Relaxed structures from a DFT study of these cases:
- the reaction Pb(py)* + pyridine(g) → Pb(py)2* (py = pyridine) at a top Pb atom (originally bonded to 7 F) on β-PbF2(111)
- the reaction Pb(py)2* + 2 F* → Pb vacancy + PbF2(py)2(g) (py = pyridine) at a top Pb atom (originally bonded to 7 F) on β-PbF2(111)
- the reaction Pb* + 2 F* → Pb vacancy + PbF2(g) at a top Pb atom (originally bonded to 7 F) on β-PbF2(111)
- the reaction Pb* + 2 F* + 2 pyridine(g) → Pb vacancy + PbF2(py)2(g) (py = pyridine) at a top Pb atom (originally bonded to 7 F) on β-PbF2(111)
- the etch reaction PbF2(s) + 2 pyridine(g) → PbF2(py)2(g) (py = pyridine) of bulk PbF2 (Fm-3m)
- a top Pb atom (originally bonded to 7 F) carrying 1 py (py = pyridine) on β-PbF2(111)
- a top Pb atom (originally bonded to 7 F) carrying 2 py (py = pyridine) on β-PbF2(111)

They can include metastable forms and reference structures, such as a clean host or a free molecule. Learned potentials proposed many of the starting structures, and made any amorphous part.

A slab (C10F54H10N2Pb27), relaxed in r2SCAN+rVV10 with the first 18 atoms held:
103
Lattice="12.4969 0 0 6.2484 10.8226 0 0 0 27.5" pbc="T T F"
F 4.166 0.001 6.001
F 8.331 0.001 6
F 12.496 0.004 6
F 2.083 3.609 6.001
F 6.249 3.609 6
F 10.413 3.61 6.001
F 4.167 7.217 6
F 8.331 7.219 6
F 12.497 7.216 6.001
Pb 4.162 2.405 6.655
Pb 8.329 2.406 6.654
Pb 12.493 2.402 6.655
Pb 6.244 6.012 6.654
Pb 10.411 6.012 6.655
Pb 14.575 6.012 6.655
Pb 8.329 9.618 6.656
Pb 12.495 9.621 6.655
Pb 16.66 9.619 6.654
F 2.079 1.206 7.522
F 6.256 1.212 7.546
F 8.333 4.811 7.543
F 10.409 8.409 7.545
F 10.413 1.208 7.565
F 4.168 4.824 7.575
F 12.492 4.814 7.564
F 6.239 8.411 7.577
F 14.599 8.409 7.641
F 4.122 2.371 9.064
F 8.33 2.418 9.086
F 12.537 2.382 9.071
F 6.286 5.992 9.105
F 10.403 6.009 9.087
F 14.554 5.97 9.124
F 8.337 9.672 9.065
F 12.425 9.661 9.089
F 16.689 9.662 9.122
Pb 2.083 1.202 9.921
Pb 6.241 1.185 9.995
Pb 10.422 1.193 10.02
Pb 4.15 4.838 10.038
Pb 8.334 4.809 9.985
Pb 12.507 4.809 10.017
Pb 6.216 8.419 10.04
Pb 10.424 8.434 9.994
Pb 14.654 8.377 10.183
F 4.269 7.155 10.592
F 8.328 0.24 10.803
F 12.287 7.1 10.807
F 4.089 0.043 11.003
F 0.075 0.056 10.994
F 2.069 3.517 10.984
F 6.288 3.629 10.954
F 10.391 3.62 10.995
F 8.332 7.172 10.955
F 14.556 6.647 12.133
F 12.994 9.334 12.128
F 16.11 9.327 12.127
F 6.243 1.251 12.536
F 8.314 4.822 12.538
F 10.37 8.392 12.535
F 2.104 1.19 12.577
F 10.429 1.219 12.572
F 4.188 4.776 12.568
F 12.485 4.799 12.571
F 6.282 8.415 12.575
Pb 12.553 7.255 13.163
Pb 14.578 10.76 13.165
Pb 0.062 0.023 13.323
Pb 4.137 0.018 13.31
Pb 2.095 3.55 13.316
Pb 6.302 3.624 13.367
Pb 10.393 3.622 13.411
Pb 8.35 7.161 13.367
Pb 16.598 7.262 13.446
F 4.054 2.294 14.054
F 12.642 2.326 14.093
F 8.338 2.504 14.108
F 10.326 5.96 14.119
F 8.371 9.77 14.059
F 6.301 5.977 14.234
F 14.546 8.465 14.318
N 15.667 5.855 15.676
H 13.914 6.908 15.724
H 6.669 7.755 15.724
N 17.372 8.741 15.656
H 15.62 9.796 15.736
H 4.872 4.717 15.76
C 3.824 4.751 16.04
C 14.376 5.968 16.009
C 6.145 8.646 16.055
C 16.658 9.801 16.051
C 3.212 3.702 16.716
C 13.677 4.965 16.665
C 10.948 0.004 16.815
C 6.765 9.619 16.829
H 12.623 5.09 16.88
H 3.78 2.814 16.959
C 14.358 3.805 17.016
H 10.336 0.856 17.086
H 7.806 9.509 17.102
C 18.528 10.736 17.202
H 13.839 2.992 17.509
H 12.737 0.7 17.79

A slab (C10F54H10N2Pb27), relaxed in r2SCAN+rVV10 with the first 18 atoms held:
103
Lattice="12.4969 0 0 6.2484 10.8226 0 0 0 27.5" pbc="T T F"
F 4.166 0.001 6.001
F 8.331 0.001 6
F 12.496 0.004 6
F 2.083 3.609 6.001
F 6.249 3.609 6
F 10.413 3.61 6.001
F 4.167 7.217 6
F 8.331 7.219 6
F 12.497 7.216 6.001
Pb 4.162 2.405 6.655
Pb 8.329 2.406 6.654
Pb 12.493 2.402 6.655
Pb 6.244 6.012 6.654
Pb 10.411 6.012 6.655
Pb 14.575 6.012 6.655
Pb 8.329 9.618 6.656
Pb 12.495 9.621 6.655
Pb 16.66 9.619 6.654
F 2.09 1.205 7.539
F 10.403 1.206 7.529
F 8.33 4.813 7.538
F 6.245 1.194 7.553
F 4.158 4.825 7.588
F 12.5 4.821 7.564
F 6.242 8.414 7.57
F 10.416 8.417 7.551
F 14.59 8.407 7.649
F 4.137 2.386 9.083
F 8.313 2.423 9.063
F 12.541 2.382 9.065
F 6.279 6.001 9.102
F 10.387 5.993 9.078
F 14.565 6.012 9.135
F 12.481 9.625 9.086
F 8.339 9.663 9.072
F 16.701 9.666 9.112
Pb 2.093 1.207 9.955
Pb 6.247 1.158 9.985
Pb 10.373 1.205 9.978
Pb 8.333 4.809 9.974
Pb 12.496 4.803 10.036
Pb 6.238 8.421 10.025
Pb 10.431 8.438 10.01
Pb 4.14 4.849 10.073
Pb 14.608 8.359 10.125
F 4.299 7.198 10.688
F 8.359 0.219 10.832
F 12.31 7.092 10.793
F 4.137 0.034 10.942
F 12.48 0.042 10.908
F 2.089 3.544 10.985
F 6.275 3.592 10.99
F 10.376 3.697 10.989
F 8.394 7.136 10.969
F 13.081 9.286 11.988
F 14.594 6.701 12.158
F 6.075 1.163 12.548
F 10.563 1.389 12.483
F 8.28 4.898 12.548
F 10.41 8.425 12.549
F 16.487 9.551 12.469
F 1.859 1.262 12.567
F 4.187 4.769 12.593
F 12.491 4.754 12.574
F 6.546 8.519 12.56
Pb 12.24 0.021 13.191
Pb 12.557 7.36 13.219
Pb 14.38 10.705 13.313
Pb 4.251 0.03 13.367
Pb 14.499 3.472 13.351
Pb 6.249 3.623 13.377
Pb 10.431 3.638 13.428
Pb 8.377 7.059 13.363
Pb 16.59 7.266 13.425
F 8.299 2.442 13.969
F 4.077 2.292 14.1
F 10.377 6.003 14.115
F 12.496 2.405 14.234
F 6.393 5.95 14.246
F 14.664 8.431 14.275
F 12.303 10.011 14.484
N 15.659 5.886 15.627
H 4.867 4.75 15.658
N 17.466 8.727 15.714
H 13.92 6.96 15.767
H 6.753 7.724 15.772
H 15.742 9.829 15.786
C 3.846 4.811 16.02
C 6.27 8.669 16.006
C 16.804 9.85 16.009
C 14.408 6.041 16.073
C 11.171 0.149 16.55
C 6.97 9.736 16.558
H 10.598 1.049 16.734
C 12.534 0.094 16.815
C 3.302 3.828 16.837
H 8.03 9.643 16.765
C 13.779 5.108 16.884
H 3.894 2.962 17.105
H 0.557 0.963 17.199
H 12.756 5.268 17.2
C 14.488 3.975 17.265
H 14.025 3.224 17.894

A molecule (C10F2H10N2Pb), relaxed in r2SCAN+rVV10:
25
C10F2H10N2Pb
Pb 0.557 -1.512 -0.535
F -0.449 -1.155 1.3
F 0.76 0.314 -1.6
N -1.832 -0.947 -1.243
C -2.058 -0.253 -2.36
C -3.332 0.139 -2.741
C -4.405 -0.198 -1.927
C -4.165 -0.906 -0.757
C -2.859 -1.259 -0.449
H -1.174 0.012 -2.93
H -3.474 0.705 -3.653
H -5.412 0.096 -2.195
H -4.97 -1.175 -0.087
H -2.6 -1.776 0.467
N 2.248 -0.18 0.843
C 2.262 -0.282 2.174
C 3.112 0.477 2.963
C 3.97 1.376 2.345
C 3.942 1.491 0.962
C 3.06 0.695 0.246
H 1.54 -0.972 2.596
H 3.092 0.369 4.04
H 4.645 1.986 2.933
H 4.582 2.192 0.442
H 2.96 0.763 -0.831
